Computed values

amorphous indium gallium zinc oxide with an atomic ratio of In:Ga:Zn = 1:3:6, O atom (bonded to 2 In and 2 Zn; 2.81 Å from the defect) at an O vacancy holding one H (charge +1; as H on metal; the missing O was bonded to 3 In and 1 Zn; nearest metals In at 2.2 Å, In at 2.5 Å, Zn at 2.5 Å, In at 2.5 Å and In at 3.0 Å) | r²SCAN (remark: not checked against measurements; a learned potential made the glass; without the cell's charged background, about 0.2 eV higher per unit of positive charge; with the core hole its sign may differ) | O 1s binding energy shift without final-state effects, relative to the O average in the defect-free film -0.30 eV | initial-state O 1s core-level binding energy shift relative to the same atom in the defect-free structure 0.23 eV
Co (P6<sub>3</sub>/mmc), in uniaxial strain normal to (10-10), lateral lattice held | PBEsol (remark: past the first instability in PBEsol) | in-plane normal stress along [-12-10] at maximum stress (tension positive) 18.6 GPa | normal stress σ acting in the plane at 90° to [-12-10], at the highest point of the stress-strain curve (σ > 0 in tension) 22.5 GPa | shortest Co–Co bond length at peak stress among bonds present in the unstrained crystal 2.46 Å | maximum Co-Co distance at maximum stress among pairs that are neighbors at zero strain 2.97 Å
4H-SiC (P6<sub>3</sub>mc), Si<sub>C</sub>–N<sub>C</sub> center, 4H polytype, charge 0, spin 1/2, on the hexagonal site of C and the quasi-cubic site of C, about Cs symmetry, nucleus: C with 4 Si at 1.88 to 1.89 Å, 5.26 Å from the atom with the most spin | r2SCAN on HSE06 geometries (remark: this charge is never the stable one; in a test radical the isotropic part was over 25% off the all-electron value) | carbon-13 contact hyperfine coupling 18.3 MHz | ¹³C anisotropic hyperfine parameter b (A∥ = a + 2b) 0.17 MHz
alpha-quartz SiO<sub>2</sub> (P3<sub>2</sub>21), Cu<sub>i</sub>–Zr<sub>Si</sub> center, charge 0, spin 1/2, about C1 symmetry | DD-PBE0 on HSE06 geometries (remark: this charge is never the stable one) | total copper spin population 0.42 electrons | total oxygen spin population 0.32 electrons | total silicon spin population 0.01 electrons | total zirconium spin population 0.25 electrons
reaction Hf(CH3O)(MeCp)(CH3)* → Hf(MeCp)(CH3)* + CH3O* on Si-terminated HfSi(210) (axes b < c < a) | harmonic transition-state theory on optB88-vdW//rev-vdW-DF2 (remark: the same calculation in rev-vdW-DF2 missed its lab check on barriers) | base-10 logarithm of the forward reaction rate constant in s⁻¹ at 200 °C -1.1 | base-10 logarithm of the forward reaction rate constant in s⁻¹ at 300 °C 1.3 | base-10 logarithm of the forward reaction rate constant in s⁻¹ at 400 °C 3.0 | base-10 logarithm of the per-site reverse rate constant in s⁻¹ at 300 °C and unit coverages 5.7
CHOH* dissociation to COH* + H* on the HfN(100) surface exposing both Hf and N | optB88-vdW//rev-vdW-DF2 (remark: not checked against measurements) | reaction energy at infinite separation of the adsorbed species 0.42 eV
bare Al(111), reaction WF5* → WF4* + F* (further dissociation; following WF6 → WF5* + F*; the grafted W is bonded to four Al of the surface), 1.10 nm² cell | r2SCAN+rVV10 (remark: not checked against measurements; a structure isn't fully relaxed; the initial surface has a lower form; the starting surface has a lower form) | ΔE<sub>r</sub> (product at best site found) -0.96 eV
2H-WSe2 (P63/mmc) with Sb on 2.08% of the Se sites (6.7×10²⁰ cm⁻³), bulk layered crystal, periodic array of neutral dopants, at the undoped r2SCAN+rVV10 lattice, no spin-orbit coupling | r2SCAN on r2SCAN+rVV10 geometries (remark: the same calculation in HSE06 missed its lab check; the sampled k-points may miss some valleys) | free-hole optical mass m<sub>opt</sub> 0.957 m₀ | unscreened plasma frequency 0.984 eV
amorphous ternary oxide containing indium and zinc in a mole ratio of 5 to 1, O atom (bonded to 2 In and 1 Zn at 1.93 to 2.14 Å), defect-free, quenched sample 3 | r2SCAN with semicore states (remark: such values missed their lab check; a learned potential made the glass) | ¹⁷O NMR quadrupolar coupling parameter C_Q 4.54 MHz
bixbyite In<sub>2</sub>O<sub>3</sub>, Ti<sub>In</sub>–N<sub>O</sub> center, charge +2, C1 symmetry, local vibrational mode: the highest of 2, mainly a stretch of O-N | r²SCAN (remark: its lab check passed, but had no case like this) | change in harmonic vibrational frequency on ¹⁵N labelling of the ¹⁴N atom of the defect -14.5 cm-1 | harmonic wavenumber shift Δν for ¹⁸O-for-¹⁶O substitution at one oxygen atom 1.51 Å from the defect's nitrogen -16.3 cm-1
clean gold (111) surface, reaction H2O → OH* + H* (dissociative adsorption), 1.16 nm² cell | transition-state theory on RPBE//r2SCAN+rVV10 (remark: r2SCAN+rVV10 missed its lab check on barriers) | base-10 logarithm of the per-site rate (s⁻¹, per free site) of barrier crossing from the gas at 1 Torr and 100 °C -26.6 | base-10 logarithm of the per-site rate (s⁻¹, per free site) of barrier crossing from the gas at 1 Torr and 200 °C -20.5 | base-10 logarithm of the per-site rate (s⁻¹, per free site) of barrier crossing from the gas at 1 Torr and 300 °C -16.5 | base-10 logarithm of the per-site rate (s⁻¹, per free site) of barrier crossing from the gas at 1 Torr and 400 °C -13.6
gas-phase proton-transfer reaction SiHCl<sub>3</sub> + (CH<sub>3</sub>)<sub>3</sub>CNH<sub>2</sub> → SiHCl<sub>2</sub>NHC(CH<sub>3</sub>)<sub>3</sub> + HCl | PBE0-D3(BJ)//ωB97X-D3(BJ) (remark: the same calculation in ωB97M-V missed its lab check on activation energies) | ΔH‡(298 K) relative to separated reactants on the singlet surface 19.8 kJ/mol
adsorbed AlHCl₂ → adsorbed AlCl₂ + adsorbed H on θ-CuAl₂(101) with Al/Cu termination | RPBE//rev-vdW-DF2 (remark: this method puts whole depositions too far uphill) | reaction energy at infinite separation of the adsorbed species -0.21 eV
4H polytype of SiC (P6₃mc) with vanadium substituted for 6.25% of its silicon atoms (3.0×10²¹ dopants per cm³), periodic array of neutral dopants, site beside 4 C (quasi-cubic), at the undoped r2SCAN lattice, no spin-orbit coupling | LAK on r2SCAN geometries (remark: not checked against measurements) | computed impurity-band centre of the third-lowest majority-spin in-gap band, measured from the valence-band maximum 2.97 eV | computed bottom of the third-lowest majority-spin impurity band in the gap (above the valence band edge) 2.74 eV | computed top of the third-lowest majority-spin impurity band in the gap (above the valence band edge) 3.10 eV | occupancy of the third-lowest majority-spin impurity band within the band gap 0.0 % | share on V of the third-lowest majority-spin impurity band in the gap 65 % | share on V's neighbors of the third-lowest majority-spin impurity band in the gap 10 %
MgF<sub>2</sub>(110), ligand transfer F* + SiCl3(CH3) → Cl* + SiFCl2(CH3), which hands Cl to a top Mg atom (originally bonded to 5 F), 1.58 nm² cell | HSE06-D3(BJ)//r2SCAN+rVV10 (remark: r2SCAN+rVV10 missed its lab check on barriers; a more strongly bound state lies off this path) | maximum energy climb along the path through desorption, from any state to a later one 0.84 eV
hydroxylated rutile SnO2(110), with 4.7 terminal OH and 4.7 bridging OH per nm², ordered monolayer of the aminosilane C22H49NSi (O-H* + R-SiMe2(NMe2) → O-SiMe2R* + HNMe2, R = octadecyl) | optB88-vdW on rev-vdW-DF2 geometries (remark: this kind of calculation missed its lab check; sensitive to the slab's thickness) | energetically most favourable coverage on a per-molecule basis, of 2.33 and 3.11 2.33 molecules/nm²
reaction Al(CH3CH(CH2)CH3)3* → Al(CH3CH(CH2)CH3)2* + CH3CH(CH2)CH3* on Al/Cu-terminated η2-CuAl(001) (axes b < c < a) | RPBE//rev-vdW-DF2 (remark: a pose with a barely broken bond is lower; the reactant is unbound in this method, so this means little) | forward barrier E<sub>a</sub>,fwd, referenced to the adsorbed reactant 0.37 eV
HfC (Fm-3m), Ge diffusing by the vacancy mechanism, on C's site, paired with a vacancy of C, rich limits set by the pure elements or spontaneous vacancies, ignoring other compounds | PBEsol on r2SCAN geometries (remark: the same calculation in r2SCAN missed its lab check; diffusion in real samples may be far faster) | activation energy of diffusion with equilibrium vacancies, Hf-rich 3.33 eV | activation energy of diffusion with equilibrium vacancies, C-rich 4.55 eV
diffusion of the interstitial O along the (114)[1-10] symmetric tilt grain boundary in C11b MoSi2 | RPBE (remark: not checked against measurements) | migration barrier along [1-10] 1.58 eV | migration barrier along [22-1] 1.86 eV | lowest-direction migration energy relative to bulk 0.77 eV | migration barrier in the easiest direction minus the bulk's, plus the segregation energy -1.74 eV
(001) facet of monoclinic HfO<sub>2</sub> hydroxylated to 7.6 bridging OH sites per nm², band of the bend of OH bonded to two Hf and Mo (the lower in wavenumber of 2 such; one mode per cell) at the reacting site before the step O-H* + O-MoO2Cl* → (O)2MoO2* + HCl (earlier: MoO2Cl2 binds at O-H and loses Cl as HCl), 1.1 nm² cell | PBEsol (remark: such values missed their lab check in r2SCAN+rVV10; less sure, as it couples to atoms that were held) | ν̃_harm 568 cm-1
amorphous In-Ga-Zn oxide (In:Ga:Zn = 1:4:1), Ga atom (bonded to 4 O; 3.53 Å from the defect) at an O vacancy (charge 0; the missing O was bonded to 2 Ga and 1 Zn; nearest metals Ga at 1.5 Å, Ga at 1.6 Å, Zn at 2.7 Å, Ga at 3.0 Å and Ga at 3.5 Å) | HSE06 on r2SCAN geometries (remark: such values missed their lab check; a learned potential made the glass) | ⁷¹Ga quadrupolar coupling constant C_Q 18.0 MHz
the gas-phase ligand exchange Ru(MeCp)2 + Al(CH3)3 → Ru(MeCp)(CH3) + Al(MeCp)(CH3)2 | PBE0-D3(BJ)//ωB97X-D3(BJ) (remark: not checked against measurements) | enthalpy of reaction at 298 K 297.0 kJ/mol
third transition state in the aqueous cleavage of the Si-O bond of Si(OH)3-OH by HF2⁻, 6 further explicit waters, etchant at 1 mol/L, associative path; at this point: Si-O breaks | B3LYP-D4/C-PCM | Si(central)–O(leaving) bond length 2.262 Å | imaginary frequency magnitude 145 cm-1
reaction Zr(CH3CH(CH2)CH3)Cl3* → ZrCl3* + CH3CH(CH2)CH3* on D023-ZrAl3(110) | non-spin-polarized r2SCAN+rVV10//rev-vdW-DF2 (remark: the same calculation in rev-vdW-DF2 missed its lab check; these minima needn't be the lowest) | ΔE‡_fwd relative to the local minimum adjoining the TS on the reactant side 0.613 eV | reverse barrier from the local minimum just after the transition state -0.007 eV
gaseous SiF2Br2, name: dibromodifluorosilane | binary-encounter-Bethe (BEB) theory on G0W0 levels//ωB97X-D3(BJ) (remark: not checked against measurements) | total EI cross section (100 eV) 11.8 Å² | total EI cross section (200 eV) 9.51 Å² | total EI cross section (500 eV) 5.68 Å² | total EI cross section (1000 eV) 3.47 Å²
hydrolytic transition state of the Zr-O bond of cluster ZrF<sub>3</sub>-OZr(OH)<sub>3</sub> (ZrO<sub>2</sub> model) in water, 3 further explicit waters, in pure water, hydrolysis; at this point: Zr-O breaks | ωB97M-V/SMD//B3LYP-D4 | Zr-O Wiberg bond order (bond to the leaving group) 0.05
gas-phase dissociative ionization e⁻ + As(NMe2)2 → As(NMe2) + NMe2⁺ (rearranged) + 2 e⁻ | r2SCAN-D4//ωB97X-D3(BJ) (remark: not checked against measurements; a ground state's spin is unsure) | thermodynamic threshold (T = 0 K) 8.16 eV
GaN, F<sub>i</sub>–Ge<sub>Ga</sub> center, charge +1, spin 1/2, about C1 symmetry, nucleus: N with 3 Ga at 1.89 to 1.95 Å and 1 F at 2.15 Å, with the most spin | HSE06 (remark: this charge is never the stable one) | smallest-magnitude principal value of the ¹⁴N hyperfine tensor -6.98 MHz | nitrogen-14 hyperfine interaction tensor eigenvalue with the middle absolute value -7.14 MHz | ¹⁴N hyperfine A-tensor eigenvalue with the largest absolute value 110 MHz | core contribution to A<sub>iso</sub>(¹⁴N) -40.0 MHz
ScAl (Pm-3m), Mg migration by the vacancy mechanism, on Al's site, paired with a vacancy of Al | r²SCAN | magnesium Bader net charge in the minimum-energy state 1.34 e | local magnetic moment on Mg in the most stable configuration 0 μ_B | relaxation volume Ω<sub>rel</sub> of the lowest-energy state 3.2 Å³ | shortest Mg-Sc distance in the lowest-energy state 2.94 Å | shortest Mg-Al distance in the lowest-energy state 3.29 Å
Si–N bond rupture upon HF attack on the silicon nitride model compound Si(OH)<sub>3</sub>-NHSiH<sub>3</sub> in aqueous media, 2 further explicit waters, etchant at 1 mol/L, associative path | ωB97M-V/SMD//B3LYP-D4 (remark: this method missed its lab check) | electronic energy of the pre-reaction complex with respect to the separated reactants -34.3 kJ/mol | electronic energy of TS1 (Si–F bond formation) relative to the isolated reactants -14.8 kJ/mol | electronic energy of the intermediate adduct with respect to the isolated reactants -86.7 kJ/mol | electronic energy of the second saddle point (Si-N breaking) relative to the separated-reactant asymptote -69.5 kJ/mol | relative electronic energy of the product complex (separated reactants set to zero) -89.8 kJ/mol
amorphous In-Ga-Zn oxide (In:Ga:Zn = 4:2:3), O atom (of a hydroxyl; neighbours Zn at 1.97 Å (which has 4 O), In at 2.11 Å (5 O); H at 0.967 Å; 0.97 Å from the defect) at interstitial H (charge +1; as a hydroxyl; nearest metals Zn at 2.5 Å, In at 2.6 Å, Ga at 2.6 Å, In at 3.3 Å and Ga at 3.4 Å), 1 eV broadening, energy scale calibrated to ZnO's measured peak | LAK with a full core hole on r2SCAN geometries (remark: such values missed their lab check; a learned potential made the glass; includes a lasting rearrangement of the glass) | onset energy of the oxygen K-edge NEXAFS spectrum at the 0.25 Mb level 533.30 eV | center of gravity of the O K-edge absorption from 528 to 548 eV 539.16 eV | energy of the 1st of 2 peaks in the oxygen K-edge X-ray absorption spectrum 535.6 eV | O K-edge absorption peak energy (2nd of 2 peaks) 542.6 eV
α-Ga2O3 (R-3c), Ir on Ga's site | DD-RSH-CAM | closest iridium–oxygen distance, charge state +4 1.82 Å | off-center distance of the Ir dopant, charge state +4 0.21 Å | closest iridium–oxygen distance, charge state +3 1.85 Å | off-center distance of the Ir dopant, charge state +3 0.14 Å | closest iridium–oxygen distance, charge state +2 1.85 Å | off-center distance of the Ir dopant, charge state +2 0.15 Å